Calculated properties

Q: What does r2SCAN+rVV10 give for the etch step (*Si)2(*SiH)GeF + HF(g) → (*Si)2GeF2 + *SiH2 (HF breaking the Ge-Si dimer bond) on (100)-(2×1) Si0.5Ge0.5 with one H on each dimer atom (initial bond lengths at one Ge site: Ge–F 1.76 Å, Ge–Si 2.40, 2.41, 2.45 Å, cell area 1.22 nm²) (remark: one random arrangement of the alloy)?
A: The interatomic Ge-F distance in the activated complex (bond made by the reaction) is 2.15 Å, the interatomic Si-H distance in the activated complex (bond made by the reaction) is 2.05 Å, the interatomic F-H distance in the activated complex (bond cleaved by the reaction) is 1.02 Å, the interatomic Ge-Si distance in the activated complex (bond cleaved by the reaction) is 3.12 Å and the lower bound for the TS imaginary mode (magnitude) is 235 cm⁻¹.

Q: What does r2SCAN+rVV10 give for the etch step (*Ge)3GeF + HF(g) + H2O(g) → (*Ge)2GeF2 + *GeH + H2O(g) (HF breaking the Ge-Ge back bond, with H2O as the proton's relay) on (111)-oriented germanium in which every top surface atom carries one H atom (simulation cell of 1.25 nm²)?
A: The Ge-F distance at the transition state (a bond that the reaction forms) is 1.94 Å, the O-H distance at the transition state (a bond that the reaction forms) is 1.00 Å, the Ge-H distance at the transition state (a bond that the reaction forms) is 1.83 Å, the fluorine–hydrogen separation in the transition state for the bond that breaks is 1.64 Å, the oxygen–hydrogen separation in the transition state for the bond that breaks is 1.45 Å and the TS bond distance of the Ge–Ge bond cleaved in the reaction is 2.74 Å.

Task: estimate the r2SCAN+rVV10 result for the etch step (*Si)2(*SiF)GeF + HF(g) → (*Si)2GeF2 + *SiHF (HF breaking the Ge-Si dimer bond; Ge in place of the reacting Si atom) on Si(100)-(2×1), with one F on each dimer atom (1.18 nm² cell).
Answer: interatomic Ge-F distance in the activated complex (bond made by the reaction) 2.09 Å, interatomic Si-H distance in the activated complex (bond made by the reaction) 2.11 Å, interatomic F-H distance in the activated complex (bond cleaved by the reaction) 1.01 Å, interatomic Ge-Si distance in the activated complex (bond cleaved by the reaction) 3.14 Å and lower bound for the TS imaginary mode (magnitude) 226 cm⁻¹

Task: estimate the r2SCAN+rVV10 result for the etch step (*N)2(*NH)Ge(NH2) + HF(g) → (*N)2(*NH)GeF + NH3(g) (HF replacing NH2; Ge in place of the reacting Si atom) on (0001) surface of β-Si3N4 terminated by NH2 (6.0 nm⁻²) and NH (6.0 nm⁻²) (simulation cell of 1.50 nm²) (remark: the saddle covers only a later part of the step).
Answer: Ge-F distance at the transition state (a bond that the reaction forms) 1.83 Å, N-H distance at the transition state (a bond that the reaction forms) 1.02 Å, fluorine–hydrogen separation in the transition state for the bond that breaks 2.44 Å, germanium–nitrogen separation in the transition state for the bond that breaks 2.54 Å and lower-bound value of the transition structure's imaginary frequency 231 cm⁻¹